DFT results

crystal & symmetry & method & minimum distance from K to its nearest neighbors [Å] & longest K–neighbour distance in the first coordination sphere [Å] \\
\hline
monoclinic K6Si2O7 & P21/c, monoclinic & r²SCAN & 2.627 & 2.934 \\